crystal; space group; functional; remark; energy of mixing ΔE_mix (reference states: Cu3S2 and Cu3Se2, both in space group R32) [meV atom⁻¹]
Cu3SeS; #146; AM05; doubtful: it includes the strain energy of another functional's geometry; 4.276